Computed values

a Nb2W2Mo3(100) slab (C2/m) (film thickness 14.9 Å) was studied in PBEsol, where its DOS near E_F (about ±0.2 eV) equals 0.703 states/eV per atom.
Ga incorporated on the Ge sublattice (GaGe) (next to 4 Ge) in ordered Ge0.3Si0.7 (I-4m2) (1-in-9 replacement) was studied in rev-vdW-DF2, where its computed largest energy gap near the Fermi level equals 0.257 eV and its computed energy gap between occupied and unoccupied states equals 0.000 eV. Measurements on Ge0.3Si0.7 (alloy, amorphous) find an optical gap of 1.5 eV (film, hydrogenated amorphous alloy).
Sb incorporated on the Se sublattice (SbSe) (site 4 of 8) in ordered Cd0.5Hg0.125Zn0.375Se (P3m1) (1-in-24 replacement) was studied in HSE06 (remark: doubtful: a missing or small moment may come from starting with too little spin, or none), where its computed largest energy gap near the Fermi level equals 0.685 eV, its total magnetization of the cell equals 0.000 Bohr magnetons and its largest on-site spin moment equals 0.000 Bohr magnetons.
a La4YGa5(101) slab (P4/mmm) (film thickness 3.6 Å) was studied in HSE12s, where its DOS near E_F (about ±0.2 eV) equals 1.102 states/eV per atom.
BaCoSi2 (Pmmn) was studied in SevenNet-0 (machine-learned potential) (remark: without LO-TO splitting), where its maximum zone-center phonon frequency (no LO-TO splitting) equals 353 1/cm.
Within BEEF-vdW, Na6CrFeSi2C2O14 (Pm) (remark: not the ground state; doubtful) is found to have a hole conductivity effective mass (directional harmonic mean) of 5.487 m_e.
a Mn3Ir(111) slab (Pm-3m) (film thickness 6.2 Å) was studied in MACE-MPA-0 (machine-learned potential), where its specific surface energy equals 2.11 J/m².
Within r2SCAN, Bi incorporated on the Ni sublattice (Bi_Ni) in V3Ni (Pm-3n) (1-in-8 replacement) is found to have an a of 4.688 Å, a mean dopant–neighbour distance over the 12 closest atoms of 2.730 Å and a volumetric strain based on volume per atom of 3.415 %.
A neutral Ti-on-Zn antisite (site 5 of 5) in TiAg3Zn12 (P4/mmm) (32-atom cell) was studied in HISS, where its DOS near E_F (about ±0.4 eV) equals 0.285 states/eV per atom.
Within EAM (force field), a Pt2Au(100) slab (I4/mmm) (film thickness 8.4 Å) is found to have a specific surface energy of 1.17 J/m².
Within HSE06, a VGe2(11-20) slab (P6222) (film thickness 8.7 Å) (remark: doubtful: it includes the strain energy of another functional's geometry) is found to have a specific surface energy of 1.34 J/m².
Within PBEsol, a CaGaI3(110) slab (C2/m) (film thickness 6.5 Å) is found to have a specific surface energy of 0.18 J/m².
Within HSE03, S incorporated on the O sublattice (SO) (3-fold site) in a sheet of MnTeMoO6 (1-in-24 replacement) (remark: not the ground state; doubtful) is found to have an electron affinity of 4.69 eV.
Within EAM (force field), a NiCuAl3(11-20) slab (R3m) (film thickness 8.3 Å) is found to have a specific surface energy of 1.33 J/m².
Within LDA, a 2D sheet of SnSSe (P2/m) (1-layer) is found to have an ionization potential (IP) of 6.23 eV.
AuAgIn2Te4 (Fmm2) was studied in PET-OMAD-S+D3(BJ) (machine-learned potential), where its cell volume per atom equals 31.8 Å^3/atom.
Within r2SCAN, an Y4Co4Ga(010) slab (C2/m) (film thickness 4.0 Å) is found to have a work function Φ of 3.00 eV.
ordered In0.5Ga0.5Se0.125S0.125Te0.75 (Pm) was studied in vdW-DF-C09, where its DOS near E_F (about ±0.4 eV) equals 0.390 states/eV per atom.
Within r2SCAN+D3(BJ)-ATM+SOC, Rb3LuSc2Po6 (C2/m) is found to have a cell volume per atom of 37.0 Å^3/atom.
Within HSE06, S incorporated on the Te sublattice (STe) in B3 BeTe (6.25% S doping) is found to have an a of 5.582 Å, a mean dopant–neighbour distance over the 4 closest atoms of 2.179 Å and a volumetric strain based on volume per atom of -2.536 %.
Within PBEsol+U, TiW2 (I4/mmm) is found to have a DOS near E_F (about ±0.4 eV) of 0.998 states/eV per atom.
Within HSE06, Ti6Al7 (R-3m) is found to have a DOS near E_F (about ±0.4 eV) of 0.375 states/eV per atom.
FeCu4SeS3 (Cm) was studied in MACE-MPA-0 (machine-learned potential), where its S-wave velocity of the polycrystalline material equals 2.537 km/s and its elastic Debye temperature θ_D equals 323.6 K.
Within HSE12s, PdIn (P6/mmm) is found to have a DOS near E_F (about ±0.4 eV) of 0.358 states/eV per atom.
Within HISS, the (101) surface of PdNiSn4 (P4/mmm) (3.7 Å film) (remark: doubtful) is found to have a work function Φ of 4.36 eV.
Nb4VW3 (Cmmm) was studied in HSE06, where its computed electronic band gap equals 0.00 eV.
Within HSE06, S incorporated on the O sublattice (SO) in BaCu2O4 (I41/a) (1-in-16 replacement) is found to have a computed largest energy gap near the Fermi level of 1.646 eV and a computed energy gap between occupied and unoccupied states of 1.646 eV.
Within r2SCAN, the (10-10) surface of Zr3RhGa5 (P-62m) (11.4 Å film) is found to have a DOS near E_F (about ±0.2 eV) of 0.272 states/eV per atom.
A film with its surfaces parallel to the (100) planes of Ru5Rh (film thickness ca. 12 Å, Miller–Bravais indices {10-11} in the hexagonal parent, Co substitution at the outermost Ru positions) was studied in PBEsol, where its work function Φ equals 5.06 eV.
La2RuRhGe4 (Pm) was studied in LAK, where its DOS near E_F (about ±0.4 eV) equals 0.362 states/eV per atom.
The (11-20) surface of Rb2RhF6 (P-3m1) (5.9 Å film) was studied in r2SCAN+D3(BJ), where its computed electronic band gap equals 0.64 eV.
Within RS-DDH, TlCdZrF7 (Cmcm) is found to have a computed largest energy gap near the Fermi level of 8.237 eV and a computed energy gap between occupied and unoccupied states of 8.237 eV.